Calculated properties

crystal & system & method & remark & initial-state Zn 1s core-level binding energy shift relative to the Zn average in the defect-free film [eV] & defect-induced initial-state shift in the Zn 1s binding energy of the same atom [eV] \\
\hline
amorphous InGaZnO4 of low density (4.75 g/cm³) & Zn atom (bonded to 4 O; 2.87 Å from the defect) at an O vacancy holding two H (charge +2; as one H on metal and a hydroxyl; the missing O was bonded to 1 In and 3 Zn; nearest metals Zn at 1.9 Å, In at 1.9 Å, Zn at 2.0 Å, Zn at 3.1 Å and Zn at 3.2 Å) & r²SCAN & not checked against measurements; a learned potential made the glass; without the cell's charged background, about 0.2 eV higher per unit of positive charge; with the core hole its sign may differ & 0.20 & 0.22 \\
amorphous oxide with a metal composition of In:Ga:Zn = 3:1:2 & Zn atom (bonded to 4 O; 2.66 Å from the defect) at interstitial H (charge +1; as a hydroxyl; nearest metals Zn at 2.5 Å, In at 2.5 Å, Zn at 2.7 Å, In at 2.8 Å and Ga at 3.5 Å) & r²SCAN & not checked against measurements; a learned potential made the glass; includes a lasting rearrangement of the glass; without the cell's charged background, about 0.2 eV higher per unit of positive charge; with the core hole its sign may differ & -0.20 & -0.23 \\